First-principles data

* L12 Cu₃Al: EAM (force field) volume 12.0 A^3/atom
* Mg₂CdZnO₄ (Cm): LDA reciprocal of the direction-averaged inverse hole effective mass 0.786 m_e